| compound | space group | system | theory | remark | result |
|---|---|---|---|---|---|
| AlInSbAs | No. 25 | on the lattice of InGaSbAs | sX-LDA | - | calculated minimum vertical band gap 0.586 eV |
| Cs3SF | Pm-3m | on the lattice of Rb3SF | evGW@r2SCAN | doubtful: the result may have an error that comes from the set-up or the analysis | median optical excitation energy 10.63 eV |
| In5AsAlP7 | No. 160 | -1% biaxial strain in the (0001) plane | DFT (r2SCAN) | - | out-of-plane strain normal to (0001) 0.576 % |
| Ga2In3AsSb4 | No. 160 | +0.5% biaxial strain in the (0001) plane | DFT (r2SCAN) | - | a 4.477 Å; c-axis lattice parameter 54.53 Å; mass density 5.505 g/cc; ⟨d_NN⟩ 2.674 Å; distance from arsenic to the closest atom in its first coordination shell 2.464 Å; maximum first-shell As–neighbour separation r_max 2.709 Å |
| V2SnS5Te | No. 156 | +1.5% biaxial strain in the (0001) plane, other dimensions held | PBEsol+DMFT | - | largest screened d-shell local moment in the paramagnetic phase 0.700 Bohr magnetons; max. d-shell μ_inst 1.918 Bohr magnetons; quasiparticle mass renormalisation 1.614 |
| CaBaPCl | No. 160 | - | DFT (r2SCAN) | - | c33 48.31 GPa; c44 15.05 GPa; isotropic Poisson ratio (VRH) 0.290; polycrystalline P-wave velocity 4.053 km s⁻¹; transverse sound velocity v_t of the polycrystalline aggregate 2.204 km s⁻¹; Debye temperature (elastic) 234.6 K |
| GaRhPu | No. 189 | - | hybrid DFT (HSE06) | not the ground state | calculated band gap 0.0 eV |
| C2H9N4O4P | No. 9 | at 2 GPa | HSE06+D3 | doubtful | hole eff. mass (directional harmonic avg.) 5.715 m_0 |
| C10H6Cl2N2S2 | No. 2 | at 1 GPa | rVV10 | - | average electron effective mass 0.80 m_0 |
| ordered W1.5Mo1.5Ni | No. 99 | - | EAM (force field) | without LO-TO splitting | highest optical phonon frequency at Γ 195 cm^-1 |
| Al6Co5 | No. 71 | - | PET-OMat-S (machine-learned potential) | - | bulk modulus K 156 GPa |
| thortveitite-type Y2Si2O7 | - | at 3 GPa | MGGAC | - | average electron effective mass 0.57 m_0 |
| InCoMn2 | No. 216 | +3.6% biaxial strain in the (001) plane | WC | doubtful | V/N 14 Å3/atom |
| LaCaPTe | No. 160 | - | DFT (PBEsol) | - | lowest zone-centre optic mode frequency (negative when imaginary) 95.75 cm^-1 |
| Al3GaPd4La2 | No. 115 | -3.6% uniaxial strain along [001] | r2SCAN+SOC | - | uniaxial stress σ (positive in tension) -2.284 GPa |
| ZrGeO4 | No. 47 | - | rigid-ion Morse (force field) | - | G_VRH 121.7 GPa; modulus of elasticity (Hill average) 317.4 GPa; isotropic Poisson ratio (VRH) 0.304; polycrystalline P-wave velocity 8.783 km s⁻¹; transverse sound velocity v_t of the polycrystalline aggregate 4.659 km s⁻¹; Debye temperature (elastic) 691.9 K |
| Ni2Cu2LuLa | No. 164 | - | DFT (PBEsol) | - | calculated band gap 0.0 eV |
| SnPb4Se3Te2 | No. 107 | +2% biaxial strain in the (001) plane | DFT (r2SCAN) | - | V/N 33 Å3/atom |
| PdS2O5 | No. 15 | -1.2% biaxial strain in the (010) plane | hybrid DFT (HSE06) | - | calculated minimum vertical band gap 2.312 eV |
| LaB6 | No. 221 | - | rVV10 | - | average DOS within approximately ±0.4 eV of the Fermi level 0.147 states/eV per atom |
| Sr2AlNbO6 | Fm-3m | +0.75% biaxial strain in the (111) plane | DFT (r2SCAN) | doubtful | hole eff. mass (directional harmonic avg.) 1.177 m_0 |
| InCd2Sc3 | No. 123 | +2.4% biaxial strain in the (100) plane | LAK | - | average DOS within approximately ±0.2 eV of the Fermi level 0.807 states/eV per atom |
| Ag2Cs3I | No. 123 | - | hybrid DFT (HSE06) | - | calculated band gap 0.5 eV |
| Zr2SiC | P63/mmc | - | r2SCAN+SOC | - | V/N 16 Å3/atom |
| V3S2Se4 | No. 156 | on the lattice of Mo3S2Se4 | HSE06+D3(BJ) | - | calculated band gap 0.0 eV |
| Rh3W | No. 221 | - | DFT (PBEsol) | without LO-TO splitting | highest optical phonon frequency at Γ 219 cm^-1 |
| Sr2CN2H2 | No. 164 | - | AM05 | - | V/N 17 Å3/atom |
| C5FeO5 | No. 15 | at 1.5 GPa | PET-OMAD-S+D3(BJ) (machine-learned potential) | - | lowest zone-centre optic mode frequency (negative when imaginary) -25.51 cm^-1 |
| body-centered cubic Pd | - | - | AM05 | - | average DOS within approximately ±0.2 eV of the Fermi level 1.298 states/eV per atom; mean Fermi speed 4.721 10⁵ m/s |
| CsFr3BrCl3 | No. 38 | - | hybrid DFT (HSE06) | - | formation energy -2.0 eV atom⁻¹ |
| WCuAl | Imma | - | DFT-LDA | doubtful: it includes the strain energy of another functional's geometry | formation energy -0.1 eV atom⁻¹ |
| Pb4GeS5 | I4 | -2.4% biaxial strain in the (001) plane | r2SCAN+rVV10 | - | photon energy at which the absorption coefficient reaches 10 μm⁻¹ 1.577 eV; optical reflectance for 589 nm light 45.90 %; n at 589 nm 4.825; absorption index k at 589 nm 1.321; n at 193 nm 1.070; absorption index k at 193 nm 1.931 |